We ran phonons alone in r2SCAN, at 300 K on BaRhCu₂ [R3m] and found that its r2SCAN electron mean free path at room temperature, including any spin-orbit correction is 13.4 nm and its electron-phonon resistivity ρe-ph at room temperature is 12.32 μΩ·cm.

We ran the Boltzmann equation for a metal (on r2SCAN's electron-phonon coupling, with PBEsol's spin-orbit correction) on TaFeP [Pnma] and found that its r2SCAN electron mean free path at room temperature, including any spin-orbit correction is 7.9 nm, its electron-phonon resistivity ρe-ph at room temperature is 52.41 μΩ·cm, its 300 K resistivity of 8-nm-wide square nanowires from r2SCAN, corrected for spin-orbit interaction where applicable is 79.8 μΩ·cm, its Drude momentum relaxation time of electrons at room temperature in r2SCAN, with any spin-orbit coupling correction included is 29.6 fs, its resistivity along the most resistive direction divided by that along the least resistive (r²SCAN, any spin-orbit correction included) is 1.54 and its ρph(300 K) along the best-conducting direction (r2SCAN, SOC-corrected where applicable) is 41.95 μΩ·cm.

When Zr5GeSb3 [P63/mcm] is calculated with the Boltzmann equation for a metal (on r2SCAN's electron-phonon coupling, with PBEsol's spin-orbit correction), the r2SCAN electron mean free path at room temperature, including any spin-orbit correction is 4.6 nm, the electron-phonon resistivity ρe-ph at room temperature is 64.89 μΩ·cm, the 300 K resistivity of 8-nm-wide square nanowires from r2SCAN, corrected for spin-orbit interaction where applicable is 64.7 μΩ·cm, the Drude momentum relaxation time of electrons at room temperature in r2SCAN, with any spin-orbit coupling correction included is 10.6 fs, the resistivity along the most resistive direction divided by that along the least resistive (r²SCAN, any spin-orbit correction included) is 1.87 and the ρph(300 K) along the best-conducting direction (r2SCAN, SOC-corrected where applicable) is 44.79 μΩ·cm.

When TiNbC₂ [R3̄m] is calculated with phonons alone in r2SCAN, at 300 K, the r2SCAN electron mean free path at room temperature, including any spin-orbit correction is 5.6 nm and the electron-phonon resistivity ρe-ph at room temperature is 18.84 μΩ·cm.

We ran phonons alone in r2SCAN, at 300 K on Mo2BeB [Amm2] and found that its r2SCAN electron mean free path at room temperature, including any spin-orbit correction is 6.8 nm and its intrinsic (phonon-limited) resistivity ρe-ph at room temperature (r²SCAN plus SOC correction, if any) is 15.29 μΩ·cm.

We ran phonons alone in r2SCAN, at 300 K on SrPd4Si2 [P42/mnm] and found that its r2SCAN electron mean free path at room temperature, including any spin-orbit correction is 5.6 nm and its intrinsic (phonon-limited) resistivity ρe-ph at room temperature (r²SCAN plus SOC correction, if any) is 26.91 μΩ·cm.

We ran the Boltzmann equation for a metal (on r2SCAN's electron-phonon coupling, with PBEsol's spin-orbit correction) on Ac₂Cu [C2/m] and found that its r2SCAN electron mean free path at room temperature, including any spin-orbit correction is 1.8 nm, its intrinsic (phonon-limited) resistivity ρe-ph at room temperature (r²SCAN plus SOC correction, if any) is 132.97 μΩ·cm, its 300 K resistivity of 8-nm-wide square nanowires from r2SCAN, corrected for spin-orbit interaction where applicable is 104.1 μΩ·cm, its Drude momentum relaxation time of electrons at room temperature in r2SCAN, with any spin-orbit coupling correction included is 5.0 fs, its resistivity anisotropy ρ_max/ρ_min is 1.97 and its phonon-limited resistivity along the most conductive direction at room temperature is 90.19 μΩ·cm.

We ran phonons alone in r2SCAN, at 300 K on Ba₄O₃ [R3̄m] and found that its r2SCAN electron mean free path at room temperature, including any spin-orbit correction is 4.3 nm and its intrinsic (phonon-limited) resistivity ρe-ph at room temperature (r²SCAN plus SOC correction, if any) is 83.29 μΩ·cm.

When CaPt₃Ge [P4mm] is calculated with the Boltzmann equation for a metal (on r2SCAN's electron-phonon coupling, with PBEsol's spin-orbit correction), the r2SCAN electron mean free path at room temperature, including any spin-orbit correction is 18.9 nm, the electron-phonon resistivity ρe-ph at room temperature is 12.13 μΩ·cm, the 300 K resistivity of 8-nm-wide square nanowires from r2SCAN, corrected for spin-orbit interaction where applicable is 23.4 μΩ·cm, the Drude momentum relaxation time of electrons at room temperature in r2SCAN, with any spin-orbit coupling correction included is 23.6 fs, the resistivity along the most resistive direction divided by that along the least resistive (r²SCAN, any spin-orbit correction included) is 1.62 and the ρph(300 K) along the best-conducting direction (r2SCAN, SOC-corrected where applicable) is 9.03 μΩ·cm.

When Y₄GeSe₃ [I4/mmm] is calculated with phonons alone in r2SCAN, at 300 K, the r2SCAN electron mean free path at room temperature, including any spin-orbit correction is 8.5 nm and the intrinsic (phonon-limited) resistivity ρe-ph at room temperature (r²SCAN plus SOC correction, if any) is 22.84 μΩ·cm.

When InTaS2 [P-6m2] is calculated with the Boltzmann equation for a metal (on r2SCAN's electron-phonon coupling, with PBEsol's spin-orbit correction), the r2SCAN electron mean free path at room temperature, including any spin-orbit correction is 6.0 nm, the intrinsic (phonon-limited) resistivity ρe-ph at room temperature (r²SCAN plus SOC correction, if any) is 42.64 μΩ·cm, the 300 K resistivity of 8-nm-wide square nanowires from r2SCAN, corrected for spin-orbit interaction where applicable is 53.6 μΩ·cm, the Drude scattering time τ at room temperature is 7.88 fs, the resistivity along the most resistive direction divided by that along the least resistive (r²SCAN, any spin-orbit correction included) is 1.43 and the ρph(300 K) along the best-conducting direction (r2SCAN, SOC-corrected where applicable) is 38.40 μΩ·cm.

We ran the Boltzmann equation for a metal (on r2SCAN's electron-phonon coupling, with PBEsol's spin-orbit correction) on Y₃Te₂Se₂ [C2/m] and found that its r2SCAN electron mean free path at room temperature, including any spin-orbit correction is 8.5 nm, its intrinsic (phonon-limited) resistivity ρe-ph at room temperature (r²SCAN plus SOC correction, if any) is 41.32 μΩ·cm, its 300 K resistivity of 8-nm-wide square nanowires from r2SCAN, corrected for spin-orbit interaction where applicable is 56.6 μΩ·cm, its Drude momentum relaxation time of electrons at room temperature in r2SCAN, with any spin-orbit coupling correction included is 13.0 fs, its resistivity anisotropy ρ_max/ρ_min is 1.79 and its phonon-limited resistivity along the most conductive direction at room temperature is 31.70 μΩ·cm.

We ran the Boltzmann equation for a metal (on r2SCAN's electron-phonon coupling, with PBEsol's spin-orbit correction) on TaPd [P4/nmm] and found that its r2SCAN electron mean free path at room temperature, including any spin-orbit correction is 8.9 nm, its intrinsic (phonon-limited) resistivity ρe-ph at room temperature (r²SCAN plus SOC correction, if any) is 14.82 μΩ·cm, its 300 K resistivity of 8-nm-wide square nanowires from r2SCAN, corrected for spin-orbit interaction where applicable is 24.2 μΩ·cm, its Drude momentum relaxation time of electrons at room temperature in r2SCAN, with any spin-orbit coupling correction included is 14.1 fs, its resistivity along the most resistive direction divided by that along the least resistive (r²SCAN, any spin-orbit correction included) is 2.25 and its ρph(300 K) along the best-conducting direction (r2SCAN, SOC-corrected where applicable) is 12.08 μΩ·cm.

We ran the Boltzmann equation for a metal (on r2SCAN's electron-phonon coupling, with PBEsol's spin-orbit correction) on Cu₂GeTe₂Se [Imm2] and found that its r2SCAN electron mean free path at room temperature, including any spin-orbit correction is 10.8 nm, its intrinsic (phonon-limited) resistivity ρe-ph at room temperature (r²SCAN plus SOC correction, if any) is 82.38 μΩ·cm, its 300 K resistivity of 8-nm-wide square nanowires from r2SCAN, corrected for spin-orbit interaction where applicable is 106.1 μΩ·cm, its Drude momentum relaxation time of electrons at room temperature in r2SCAN, with any spin-orbit coupling correction included is 25.5 fs, its resistivity along the most resistive direction divided by that along the least resistive (r²SCAN, any spin-orbit correction included) is 2.22 and its ρph(300 K) along the best-conducting direction (r2SCAN, SOC-corrected where applicable) is 55.40 μΩ·cm.

We ran the Boltzmann equation for a metal (on r2SCAN's electron-phonon coupling, with PBEsol's spin-orbit correction) on HfZr₂C₂ [C2/c] and found that its r2SCAN electron mean free path at room temperature, including any spin-orbit correction is 5.9 nm, its electron-phonon resistivity ρe-ph at room temperature is 31.01 μΩ·cm, its 300 K resistivity of 8-nm-wide square nanowires from r2SCAN, corrected for spin-orbit interaction where applicable is 38.6 μΩ·cm, its Drude momentum relaxation time of electrons at room temperature in r2SCAN, with any spin-orbit coupling correction included is 11.8 fs, its resistivity along the most resistive direction divided by that along the least resistive (r²SCAN, any spin-orbit correction included) is 1.91 and its ρph(300 K) along the best-conducting direction (r2SCAN, SOC-corrected where applicable) is 25.71 μΩ·cm.

When TiNb₃C₄ [Cmmm] is calculated with phonons alone in r2SCAN, at 300 K, the r2SCAN electron mean free path at room temperature, including any spin-orbit correction is 4.0 nm and the intrinsic (phonon-limited) resistivity ρe-ph at room temperature (r²SCAN plus SOC correction, if any) is 22.50 μΩ·cm.

When Cu3Si [P63/mmc] is calculated with phonons alone in r2SCAN, at 300 K, the r2SCAN electron mean free path at room temperature, including any spin-orbit correction is 15.0 nm and the intrinsic (phonon-limited) resistivity ρe-ph at room temperature (r²SCAN plus SOC correction, if any) is 6.08 μΩ·cm.

We ran phonons alone in r2SCAN, at 300 K on Zr₃Ni₄Si₄ [Immm] and found that its r2SCAN electron mean free path at room temperature, including any spin-orbit correction is 25.5 nm and its electron-phonon resistivity ρe-ph at room temperature is 32.37 μΩ·cm.

We ran the Boltzmann equation for a metal (on r2SCAN's electron-phonon coupling, with PBEsol's spin-orbit correction) on ZrSi2-type hafnium disilicide and found that its r2SCAN electron mean free path at room temperature, including any spin-orbit correction is 13.4 nm, its intrinsic (phonon-limited) resistivity ρe-ph at room temperature (r²SCAN plus SOC correction, if any) is 18.20 μΩ·cm, its 300 K resistivity of 8-nm-wide square nanowires from r2SCAN, corrected for spin-orbit interaction where applicable is 30.9 μΩ·cm, its Drude momentum relaxation time of electrons at room temperature in r2SCAN, with any spin-orbit coupling correction included is 18.1 fs, its resistivity along the most resistive direction divided by that along the least resistive (r²SCAN, any spin-orbit correction included) is 3.18 and its ρph(300 K) along the best-conducting direction (r2SCAN, SOC-corrected where applicable) is 12.85 μΩ·cm.

When Y8Ge5As [I-4] is calculated with phonons alone in r2SCAN, at 300 K, the r2SCAN electron mean free path at room temperature, including any spin-orbit correction is 4.5 nm and the intrinsic (phonon-limited) resistivity ρe-ph at room temperature (r²SCAN plus SOC correction, if any) is 224.98 μΩ·cm.

We ran the Boltzmann equation for a metal (on r2SCAN's electron-phonon coupling, with PBEsol's spin-orbit correction) on HfNbInC [P3̄m1] and found that its r2SCAN electron mean free path at room temperature, including any spin-orbit correction is 11.5 nm, its intrinsic (phonon-limited) resistivity ρe-ph at room temperature (r²SCAN plus SOC correction, if any) is 36.98 μΩ·cm, its 300 K resistivity of 8-nm-wide square nanowires from r2SCAN, corrected for spin-orbit interaction where applicable is 56.9 μΩ·cm, its Drude momentum relaxation time of electrons at room temperature in r2SCAN, with any spin-orbit coupling correction included is 20.7 fs, its resistivity anisotropy ρ_max/ρ_min is 2.26 and its phonon-limited resistivity along the most conductive direction at room temperature is 30.10 μΩ·cm.

We ran the Boltzmann equation for a metal (on r2SCAN's electron-phonon coupling, with PBEsol's spin-orbit correction) on WNi₉Ga₂ [P4/mmm] and found that its r2SCAN electron mean free path at room temperature, including any spin-orbit correction is 17.8 nm, its electron-phonon resistivity ρe-ph at room temperature is 22.11 μΩ·cm, its 300 K resistivity of 8-nm-wide square nanowires from r2SCAN, corrected for spin-orbit interaction where applicable is 44.6 μΩ·cm, its Drude momentum relaxation time of electrons at room temperature in r2SCAN, with any spin-orbit coupling correction included is 45.6 fs, its resistivity along the most resistive direction divided by that along the least resistive (r²SCAN, any spin-orbit correction included) is 2.24 and its ρph(300 K) along the best-conducting direction (r2SCAN, SOC-corrected where applicable) is 18.03 μΩ·cm.

When antiperovskite Ti₃InC [Pm3̄m] is calculated with phonons alone in r2SCAN, at 300 K, the r2SCAN electron mean free path at room temperature, including any spin-orbit correction is 4.0 nm and the electron-phonon resistivity ρe-ph at room temperature is 43.12 μΩ·cm.

When NbCoSi [Pnma] is calculated with phonons alone in r2SCAN, at 300 K, the r2SCAN electron mean free path at room temperature, including any spin-orbit correction is 10.5 nm and the intrinsic (phonon-limited) resistivity ρe-ph at room temperature (r²SCAN plus SOC correction, if any) is 47.62 μΩ·cm.